Simulation summary

With GFN1-xTB (tight binding), we obtain for Ge3Si3C2 (#25) (under uniaxial strain of -3.6% in the [001] direction, other dimensions fixed) an energy relative to the unstrained cell of 11.91 meV/atom and a uniaxial stress, positive in tension of -6.427 GPa.
Calculations on α-tantalum hemicarbide (under biaxial strain of +3% in the (11-20) plane, other dimensions fixed) with PET-OMat-S (machine-learned potential) yield an energy relative to the unstrained cell of 41.27 meV/atom and a mean in-plane stress, positive in tension of 14.78 GPa.
With SevenNet-l3i5 (machine-learned potential), we obtain for Ag4Al3GaTe8 (#8) (uniaxial strain ε = -4.5% along [001]) an energy relative to the unstrained cell of 7.303 meV/atom and a uniaxial stress, positive in tension of -1.641 GPa.
Calculations on Ag2CuInS4 (#121) (-0.8% equibiaxial strain in (001)) with PET-OMat-S (machine-learned potential) yield an energy relative to the unstrained cell of 0.377 meV/atom and a mean in-plane stress, positive in tension of -0.333 GPa.
Calculations on SrCaMg2Ag4 (#25) (+2.4% equibiaxial strain in (010)) with PET-MAD-S 1.6 (machine-learned potential) yield an energy relative to the unstrained cell of 5.397 meV/atom and a mean in-plane stress, positive in tension of 1.468 GPa.
Calculations on GeSbTe3 (P21/m) (+1.5% shear strain between [010] and [100]) with rev-vdW-DF2 yield an energy relative to the unstrained cell of 0.210 meV/atom and a shear stress of 0.157 GPa.
With r²SCAN, we obtain for beta-copper gallium oxide (-1.6% equibiaxial strain in (010)) an energy relative to the unstrained cell of 2.390 meV/atom and a mean in-plane stress, positive in tension of -1.999 GPa.
Calculations on Y6NiGe2 (#189) (+1% equibiaxial strain in (10-10)) with PET-OMAD-S (machine-learned potential) yield an energy relative to the unstrained cell of 1.372 meV/atom and a mean in-plane stress, positive in tension of 0.897 GPa.
With GFN1-xTB (tight binding), we obtain for BN (boron nitride) (#187) (uniaxial strain ε = +1% along [1-100]) an energy relative to the unstrained cell of 2.200 meV/atom and a uniaxial stress, positive in tension of 7.561 GPa.
With GGA-PBEsol, we obtain for Nb2MoRu4Ag (P4/mmm) (-3% biaxial strain in the (001) plane) (remark: doubtful) an energy relative to the unstrained cell of 7.178 meV/atom.
Calculations on RbCdCl2Br (P4/mmm) (-1% uniaxial strain along [001]) with CHGNet 0.3.0 (machine-learned potential) yield an energy relative to the unstrained cell of 0.279 meV/atom and a uniaxial stress, positive in tension of -0.301 GPa.
With GFN1-xTB (tight binding), we obtain for Bi3SbSe2Te4 (Pm) (+2% biaxial strain in the (010) plane) an energy relative to the unstrained cell of 5.066 meV/atom and a mean in-plane stress, positive in tension of 1.244 GPa.